Simulation summary

α-cristobalite SiO₂(101) surface with 4.9 single silanol groups per nm², band of the Si-O stretch of OH bonded to Si (mixed with the bend of OH bonded to Si; motion of the slab's own bonds; the lower in wavenumber of 2 such; one mode per cell) at the reacting site before the step O-HfCl3* + Me2NNH2 → O-HfCl2(NHNMe2)* + HCl (earlier: HfCl4 binds at O-H and loses Cl as HCl), 1.6 nm² supercell / rev-vdW-DF2 (remark: such values missed their lab check in r2SCAN+rVV10) / harmonic wavenumber: 867 cm-1
β-Si3N4(0001) with 6.0 NH2 and 6.0 NH per nm², band of the Hf-N stretch of NH2 bonded to Hf (the lower in wavenumber of 2 such; one mode per cell) at the reacting site before the step N-HfCl(NH2)2* + NH3 → N-Hf(NH2)3* + HCl (earlier: HfCl4 binds at N-H and loses Cl as HCl, then NH3 replaces the grafted group's Cl with NH2, releasing HCl (twice)), 1.5 nm² cell / r2SCAN+rVV10 (remark: such values missed their lab check in r2SCAN+rVV10; less sure, as it couples to atoms that were held) / harmonic wavenumber: 486 cm-1
hydroxyl-terminated monoclinic HfO₂(1̄11) with 2.3 terminal and 2.3 bridged OH per nm², band of the O-H stretch of OH bonded to Hf (one mode per cell) at the reacting site before the step O-H* + MoOCl4 → O-MoOCl3* + HCl, 1.3 nm² supercell / rev-vdW-DF2 (remark: such values missed their lab check in r2SCAN+rVV10; other bonds also changed, which the equation doesn't show) / harmonic wavenumber: 3684 cm-1